Simulation summary

r2SCAN+U+rVV10 gives FeReF7 (C2/m) a theoretical electronic band gap of 1.7 eV.

r2SCAN predicts that Ba2Sc2Te5 (C2/m) has a theoretical electronic band gap of 1.1 eV.